Q: What does transition-state theory on r2SCAN+rVV10 give for one Ar atom in Al2O3 (amorphous) (at one supercell's bottleneck, ringed by 5 Al and 5 O atoms and centred 1.87 Å from the nearest atom of the empty host, with a closest Ar–O contact of 2.41 Å) (remark: not checked against measurements; a learned potential made the glass; bonds of the glass change; uncertain by an order of magnitude or more; a real film may be far more permeable)?
A: The log10 of the permeability in mol/(m s Pa) (that cell's, dilute gas, 25 °C) is -100.9, the log10 of the permeability in mol/(m s Pa) (that cell's, dilute gas, 200 °C) is -68.7 and the log10 of the permeability in mol/(m s Pa) (that cell's, dilute gas, 400 °C) is -52.5.

Q: What does transition-state theory on r2SCAN+rVV10 give for one CO molecule in amorphous SiO2 of low density (at one cell's bottleneck, in a ring of 9 Si and 9 O atoms, centred 2.88 Å from the nearest atom of the undisturbed glass, closest contact C to O 2.85 Å) (remark: not checked against measurements; the glass is a bond-switching model; uncertain by an order of magnitude or more; a real film may be far more permeable)?
A: The log10 of the permeability in mol/(m s Pa) (that cell's, dilute gas, 25 °C) is -13.1, the log10 of the permeability in mol/(m s Pa) (that cell's, dilute gas, 200 °C) is -13.7, the log10 of the permeability in mol/(m s Pa) (that cell's, dilute gas, 400 °C) is -13.9 and the log10 of the permeability in mol/(m s Pa) (that cell's, dilute gas, 900 °C) is -14.0.

Q: What does transition-state theory on r2SCAN+rVV10 give for one Ar atom in Si4O5N2 (amorphous) (at one supercell's bottleneck, ringed by 8 Si, 4 N and 4 O atoms and centred 1.83 Å from the nearest atom of the empty host, with a closest Ar–O contact of 2.45 Å) (remark: not checked against measurements; a learned potential made the glass; uncertain by an order of magnitude or more; a real film may be far more permeable)?
A: The log10 of the permeability in mol/(m s Pa) (that cell's, dilute gas, 25 °C) is -65.1, the log10 of the permeability in mol/(m s Pa) (that cell's, dilute gas, 200 °C) is -46.4, the log10 of the permeability in mol/(m s Pa) (that cell's, dilute gas, 400 °C) is -36.8 and the log10 of the permeability in mol/(m s Pa) (that cell's, dilute gas, 900 °C) is -27.2.

Q: What does transition-state theory on rev-vdW-DF2 on r2SCAN+rVV10 geometries give for one NH3 molecule in 7 at.% F-doped silica glass (SiOF) modeled as Si36F8O68 (remark: not checked against measurements; the glass is a bond-switching model; uncertain by an order of magnitude or more; a real film may be far more permeable; in some cells a lower path may be missing)?
A: The log10 of the permeability in mol/(m s Pa) (dilute gas, 200 °C, median over 5 cells) is -19.5, the log10 of the permeability in mol/(m s Pa) (dilute gas, 400 °C, median over 5 cells) is -18.4 and the log10 of the permeability in mol/(m s Pa) (dilute gas, 900 °C, median over 5 cells) is -17.1.

Q: What does transition-state theory on r2SCAN on r2SCAN+rVV10 geometries give for one He atom in porous organosilicate glass (SiCOH) with a CH3:Si ratio of 2:3 (Si27C18O45H54 model) (remark: not checked against measurements; the glass is a bond-switching model; may be far too high, as there is hardly a barrier; uncertain by an order of magnitude or more; a real film may be far more permeable; in some cells the top is approximate, as no saddle converged)?
A: The log10 of the permeability in mol/(m s Pa) (dilute gas, 25 °C, median over 5 cells) is -12.1, the log10 of the permeability in mol/(m s Pa) (dilute gas, 200 °C, median over 5 cells) is -12.0 and the log10 of the permeability in mol/(m s Pa) (dilute gas, 400 °C, median over 5 cells) is -11.9.

Task: estimate the transition-state theory on PBE0-D3(BJ) on r2SCAN+rVV10 geometries result for one H2O molecule in low-k organosilicate glass (SiCOH) with a 1:1 CH3:Si ratio (Si22C22O33H66 supercell) (remark: not checked against measurements; the glass is a bond-switching model; uncertain by an order of magnitude or more; a real film may be far more permeable; in some cells a lower path may be missing).
Answer: log10 of the permeability in mol/(m s Pa) (dilute gas, 200 °C, median over 5 cells) -14.5 and log10 of the permeability in mol/(m s Pa) (dilute gas, 400 °C, median over 5 cells) -14.5

Q: What does transition-state theory on r2SCAN+rVV10 give for one triplet O2 molecule in Si28B24N54C8H10 model of amorphous SiBCN with 8 at.% hydrogen (at the limiting constriction of one cell, ringed by 7 Si, 4 B and 11 N atoms, centre 1.86 Å from the nearest atom of the unperturbed matrix, nearest contact O–H at 2.14 Å) (remark: not checked against measurements; the glass is a bond-switching model; the search can miss sites where the gas takes an electron or reacts; may hold only below about 10^5 Pa; for the intact gas, which may also react with the glass; uncertain by an order of magnitude or more; a real film may be far more permeable)?
A: The log10 of the permeability in mol/(m s Pa) (that cell's, dilute gas, 25 °C) is -28.4.

Task: estimate the transition-state theory on r2SCAN+rVV10 result for one Ar atom in hydrogen-free silicon oxycarbide glass with 9 atomic percent carbon (simulated as Si42C10O64) (at one supercell's bottleneck, ringed by 6 Si, 1 C and 5 O atoms and centred 1.79 Å from the nearest atom of the empty host, with a closest Ar–O contact of 2.44 Å) (remark: not checked against measurements; the glass is a bond-switching model; uncertain by an order of magnitude or more; a real film may be far more permeable).
Answer: log10 of the permeability in mol/(m s Pa) (that cell's, dilute gas, 200 °C) -47.4, log10 of the permeability in mol/(m s Pa) (that cell's, dilute gas, 400 °C) -37.6 and log10 of the permeability in mol/(m s Pa) (that cell's, dilute gas, 900 °C) -27.7

Q: What does transition-state theory on rev-vdW-DF2 on r2SCAN+rVV10 geometries give for one Kr atom in amorphous Si2N2O (remark: not checked against measurements; a learned potential made the glass; uncertain by an order of magnitude or more; a real film may be far more permeable)?
A: The log10 of the permeability in mol/(m s Pa) (dilute gas, 25 °C, median over 5 cells) is -121.8, the log10 of the permeability in mol/(m s Pa) (dilute gas, 200 °C, median over 5 cells) is -82.2, the log10 of the permeability in mol/(m s Pa) (dilute gas, 400 °C, median over 5 cells) is -62.2 and the log10 of the permeability in mol/(m s Pa) (dilute gas, 900 °C, median over 5 cells) is -42.0.

Task: estimate the transition-state theory on r2SCAN+rVV10 result for one H2 molecule in HfO2 (amorphous) (at one supercell's bottleneck, ringed by 5 Hf and 5 O atoms and centred 0.88 Å from the nearest atom of the empty host, with a closest H–O contact of 1.74 Å) (remark: not checked against measurements; a learned potential made the glass; bonds of the glass change; for the intact gas, which may also react with the glass; uncertain by an order of magnitude or more; a real film may be far more permeable).
Answer: log10 of the permeability in mol/(m s Pa) (that cell's, dilute gas, 25 °C) -37.4, log10 of the permeability in mol/(m s Pa) (that cell's, dilute gas, 200 °C) -28.7 and log10 of the permeability in mol/(m s Pa) (that cell's, dilute gas, 400 °C) -24.2

Q: What does transition-state theory on rev-vdW-DF2 on r2SCAN+rVV10 geometries give for one H2O molecule in amorphous Ta2O5 (remark: not checked against measurements; a learned potential made the glass; may hold only below about 10^-4 Pa; for the intact gas, which may also react with the glass; uncertain by an order of magnitude or more; a real film may be far more permeable; in some cells a lower path may be missing, or the top is approximate, as no saddle converged, or the gas reacts beyond the saddle, or one of the path's saddles is unconfirmed, so the barrier may be too low)?
A: The log10 of the permeability in mol/(m s Pa) (dilute gas, 25 °C, median over 5 cells) is -36.8.

Q: What does transition-state theory on rev-vdW-DF2 on r2SCAN+rVV10 geometries give for one CH4 molecule in hydrogenated amorphous silicon nitride (SiN:H) with 20% H (modelled as Si44N62H26) (remark: not checked against measurements; the glass is a bond-switching model; uncertain by an order of magnitude or more; a real film may be far more permeable)?
A: The log10 of the permeability in mol/(m s Pa) (dilute gas, 25 °C, median over 5 cells) is -81.1, the log10 of the permeability in mol/(m s Pa) (dilute gas, 200 °C, median over 5 cells) is -57.0 and the log10 of the permeability in mol/(m s Pa) (dilute gas, 400 °C, median over 5 cells) is -44.8.

Q: What does transition-state theory on PBE0-D3(BJ) on r2SCAN+rVV10 geometries give for one H2O molecule in amorphous HfAl2O5 (remark: not checked against measurements; a learned potential made the glass; may hold only below about 10^-1 Pa; for the intact gas, which may also react with the glass; may be too low, as a cell with no path isn't counted; uncertain by an order of magnitude or more; a real film may be far more permeable; in some cells the gas reacts beyond the saddle)?
A: The log10 of the permeability in mol/(m s Pa) (dilute gas, 25 °C, median over 2 cells) is -46.0.

Task: estimate the transition-state theory on r2SCAN+rVV10 result for one H2 molecule in Ga2O3 (amorphous) (at one supercell's bottleneck, ringed by 4 Ga and 4 O atoms and centred 1.98 Å from the nearest atom of the empty host, with a closest H–O contact of 1.89 Å) (remark: not checked against measurements; a learned potential made the glass; for the intact gas, which may also react with the glass; uncertain by an order of magnitude or more; a real film may be far more permeable).
Answer: log10 of the permeability in mol/(m s Pa) (that cell's, dilute gas, 25 °C) -41.1, log10 of the permeability in mol/(m s Pa) (that cell's, dilute gas, 200 °C) -31.0 and log10 of the permeability in mol/(m s Pa) (that cell's, dilute gas, 400 °C) -25.9

Q: What does transition-state theory on r2SCAN+rVV10 give for one N2 molecule in organosilicate glass (SiCOH) with CH2 as a quarter of its bridges (modelled as Si32C16O48H32) (at one cell's bottleneck, in a ring of 7 Si and 7 O atoms, centred 2.47 Å from the nearest atom of the undisturbed glass, closest contact N to O 2.69 Å) (remark: not checked against measurements; the glass is a bond-switching model; uncertain by an order of magnitude or more; a real film may be far more permeable)?
A: The log10 of the permeability in mol/(m s Pa) (that cell's, dilute gas, 25 °C) is -23.5, the log10 of the permeability in mol/(m s Pa) (that cell's, dilute gas, 200 °C) is -20.4 and the log10 of the permeability in mol/(m s Pa) (that cell's, dilute gas, 400 °C) is -18.8.

Task: estimate the transition-state theory on r2SCAN+rVV10 result for one Ar atom in non-crystalline SiCN hydrogenated to 39 at.% H (cell formula Si36N22C28H54) (single-cell bottleneck, center-to-nearest-atom distance 1.81 Å in the pristine glass, closest approach 2.62 Å between Ar and H) (remark: not checked against measurements; the glass is a bond-switching model; uncertain by an order of magnitude or more; a real film may be far more permeable).
Answer: log10 of the permeability in mol/(m s Pa) (that cell's, dilute gas, 25 °C) -17.4, log10 of the permeability in mol/(m s Pa) (that cell's, dilute gas, 200 °C) -16.0 and log10 of the permeability in mol/(m s Pa) (that cell's, dilute gas, 400 °C) -15.3